Computed values

NiRhNb (100) surface in Amm2, 9.6-Å-thick slab / MS0 (remark: doubtful: it includes the strain energy of another functional's geometry) / surface energy 2.55 J/m²
Mg2CdO3 in Cc, neutral Mg vacancy (site 2 of 2), 36-atom cell / MS1 / net spin moment of the cell 2 μB / largest spin moment on one atom 0.484 μB
Pd$_4$Cr, (001) film, thickness of about 8 Å, with substitution of the outermost Cr by Mo / GGA-PBEsol / density of states within about 0.2 eV of the Fermi level 1.001 states/eV per atom / spin polarisation near the Fermi level 9.53 % / largest spin moment on one atom 3.082 μB
Mo$_6$W in I4/mmm / EAM (force field) / shear modulus (Hill average) 127.5 GPa / Young's modulus (Hill average) 331.4 GPa / elastic constant C11 465.9 GPa / elastic constant C12 181.1 GPa / elastic constant C13 181.3 GPa / elastic constant C33 466.1 GPa
ScSe$_2$ in P$\bar{1}$, sheet, 2 layers thick / r²SCAN / ionization energy 6.34 eV
ordered CdS$_{0.2}$Te$_{0.8}$ in Cm, Te-site Se ($\mathrm{Se_{Te}}$) (site 4 of 4), 1/12 substitution / PET-MAD-S 1.6 (machine-learned potential) / substitution energy -0.33 eV
Al$_2$GaInN$_4$ in P$\bar{4}$2c, N-site C ($\mathrm{C_{N}}$), 1/16 substitution / r²SCAN / lattice constant a 4.573 Å / lattice constant c 9.103 Å / mean distance from the doped site to its 4 nearest neighbours 2.035 Å / change in volume per atom 0.960 %
Cs$_2$GeCl$_5$Br in I4mm / MACE-MPA-0 (machine-learned potential) (remark: without LO-TO splitting) / highest zone-center phonon 290 cm⁻¹
InPd$_2$Ca$_2$ in C2/c / HSE / formation energy -0.83 eV per atom
CuLiNaF$_6$ (11$\bar{2}$0) surface in P312, 5.0-Å-thick slab / HSE / magnetic moment 0.11 μB per atom
tavorite FeLiSO$_4$F, neutral S vacancy ($\mathrm{V_{S}}$), 32-atom supercell / HSE (remark: doubtful) / theoretical widest gap near the Fermi level 2.422 eV / theoretical gap between filled and empty levels 2.422 eV
Hf3Se4Te2 in C2/m, sheet, 1 layer / rVV10 (remark: doubtful: the gap is so narrow that the bands may be crossed or inverted) / theoretical band gap 0.10 eV
V10Mn in C2/m / GGA-PBEsol / bulk modulus 207 GPa
Al$_3$Cu$_2$ in P$\bar{3}$m1, Al-site Ga ($\mathrm{Ga_{Al}}$) (6-fold site), 1/18 substitution / BEEF-vdW / density of states within about 0.4 eV of the Fermi level 0.290 states/eV per atom
Zn$_2$AgBa in R3m, neutral Zn vacancy ($\mathrm{V_{Zn}}$) (site 1 of 2), 32-atom supercell, referenced to the pure elements / SevenNet-l3i5 (machine-learned potential) / formation energy 0.67 eV
CrB-type MnB / r²SCAN+rVV10 / density of states within about 0.4 eV of the Fermi level 0.348 states/eV per atom / spin polarisation near the Fermi level 8.42 % / largest spin moment on one atom 2.213 μB
Sn$_5$Te$_6$ in C2/m / GGA-PBEsol (remark: without LO-TO splitting) / highest zone-center phonon 140 cm⁻¹
Mo$_2$N (100) surface in Pmmn, 4.3-Å-thick slab / r²SCAN / work function 3.96 eV; vs experiment: Mo2N (phase not stated): work function 5.33 eV
Mo$_2$Ta$_5$ in R$\bar{3}$m / r²SCAN / formation energy -0.12 eV per atom
HgSnS$_2$ in P3m1, S-site Br ($\mathrm{Br_{S}}$) (site 1 of 2), 1/18 substitution / PET-OMat-S (machine-learned potential) / substitution energy -0.08 eV
CuNi$_2$Ti (001) surface in Pmmn, 4.4-Å-thick slab / DFT-LDA / work function 4.53 eV
CoB in Cmcm / r²SCAN / density of states within about 0.4 eV of the Fermi level 0.400 states/eV per atom
InZn$_2$Au$_2$ in I4/mmm, neutral In vacancy ($\mathrm{V_{In}}$), 25-atom supercell, referenced to the pure elements / r²SCAN+SOC (remark: doubtful: it includes the strain energy of another functional's geometry) / formation energy 0.77 eV
Sn$_3$GeS$_6$SeTe in Cm / PET-OMat-S (machine-learned potential) / formation energy -0.27 eV per atom